Simulation summary

Si(100)-(2×1), with one OH and one H on each dimer, and every OH on the same side of the row, reaction O-H* + O-Ti(NMe2)3* → (O)2Ti(NMe2)2* + HNMe2 (later ligand exchange; following O-H* + Ti(NMe2)4 → O-Ti(NMe2)3* + HNMe2; the grafted Ti is bonded to one O of the surface), 1.18 nm² cell
functional: r2SCAN+rVV10
remark: the saddle covers only part of the step
μz(TS) − μz(initial surface) per cell with z pointing out of the surface: 0.47 e Å
Hirshfeld charge on the reacting O atom in the transition state: -0.41 e
Hirshfeld charge on the reacting H atom in the transition state: 0.07 e
Hirshfeld charge on the reacting Ti atom in the transition state: 0.89 e
Hirshfeld charge on the reacting N atom in the transition state: -0.16 e

Ge(110) with a monolayer of H (one on each outermost Ge atom), etch step F2(g) → F (on a further Ge) + F (on a further H), with the surface's Ge-Ge and Ge-H parted, which frees HF, with the surface's Ge-Ge formed (the first reaction of F2 near the Ge-Ge back bond of (*Ge)(*GeH)GeF2; once the site has reacted with 1 HF), periodic slab with a lateral area of 1.36 nm²
functional: r2SCAN+rVV10
change in outward dipole moment per cell from the initial surface to the adsorbed products: -0.23 e Å

α-cristobalite SiO2(101) with 4.9 NH2 per nm², etch step (*O)2SiF2 + HF(g) + NH3(g) → (*O)SiF3 + *OH + NH3(g) (HF breaking the Si-O back bond, with NH3 as the proton's relay; once the site has reacted with 1 HF), 1.63 nm² cell
functional: r2SCAN+rVV10
remark: the saddle covers only part of the step; the surface is metastable, as it has a lower form
change in the slab's outward dipole per simulation cell on going from the unreacted surface to the saddle point: -0.02 e Å